| Crystal | Symmetry | Theory | Reflectance trough wavelength [nm] | dip reflectance [%] |
|---|---|---|---|---|
| HfNbSe<sub>4</sub> | P2/m | r²SCAN+rVV10 | 420 | 22 |
| Y<sub>2</sub>As | Cmcm | r²SCAN+rVV10 | 480 | 29 |
| LaRuSn<sub>2</sub> | P2<sub>1</sub>/m | r²SCAN | 480 | 42 |
| Sc<sub>2</sub>NiPt<sub>3</sub>Ga<sub>2</sub> | P3m1 | r²SCAN | 470 | 41 |
| Mg6In5Ga | C2/m | r²SCAN | 610 | 63 |
| TiSeS | P2<sub>1</sub>/m | r²SCAN+rVV10 | 470 | 25 |
| Y2SiP | Cmcm | r²SCAN | 580 | 33 |
| HfPd<sub>4</sub>Al<sub>3</sub> | R-3m | r²SCAN | 690 | 52 |
| La<sub>4</sub>Se<sub>3</sub> | R-3m | r²SCAN+rVV10 | 540 | 24 |
| MgAg2Zn2Ga2 | C2/m | r²SCAN | 480 | 73 |
| RaHfAs<sub>2</sub> | R-3m | r²SCAN+rVV10 | 440 | 28 |
| ScMg<sub>14</sub>Zr | P4/mmm | r²SCAN | 490 | 67 |
| ScMoB2 | Amm2 | r²SCAN | 500 | 44 |
| Ta<sub>4</sub>Ru<sub>2</sub>N | Fd-3m | r²SCAN | 420 | 47 |
| ordered Hf<sub>0.5</sub>Ti<sub>0.5</sub>Pd | P4/mmm | r²SCAN | 430 | 35 |
| Ru<sub>2</sub>ZrSn | P4/mmm | r²SCAN | 740 | 47 |
| purple plague (AuAl<sub>2</sub>) | Fm-3m | r²SCAN | 530 | 16 |
| Mg<sub>2</sub>ZrPt<sub>9</sub> | P4/mmm | r²SCAN | 720 | 53 |
| SrAgAu<sub>4</sub> | F-43m | r²SCAN | 500 | 51 |
| BaZn<sub>2</sub>Ga<sub>2</sub> | I4/mmm | r²SCAN | 680 | 42 |
| La<sub>6</sub>Mg<sub>23</sub>S | Fm-3m | r²SCAN | 460 | 57 |
| CaAg<sub>2</sub>Sb<sub>2</sub> | Cmcm | r²SCAN | 470 | 37 |
| Y2Ir2Al | C2/c | r²SCAN | 540 | 43 |
| Cu<sub>2</sub>AgZn<sub>6</sub> | C2/m | r²SCAN | 690 | 64 |
| SrRh<sub>2</sub>P<sub>4</sub> | I4/mmm | r²SCAN | 390 | 33 |
| Fe<sub>2</sub>NiPt<sub>3</sub> | P4/mmm | r²SCAN | 740 | 59 |
| ZrCo3Si2 | P6/mmm | r²SCAN | 700 | 48 |
| Sr<sub>2</sub>CaGeN | P4/mmm | r²SCAN+rVV10 | 570 | 19 |
| BaPt3Al5 | Cmcm | r²SCAN | 390 | 39 |
| BaMgIn | Pnma | r²SCAN | 560 | 48 |
| Ta<sub>7</sub>Mo | C2/m | r²SCAN | 530 | 45 |
| ordered NiGa<sub>0.5</sub>Al<sub>1.5</sub> | P-4m2 | r²SCAN | 470 | 36 |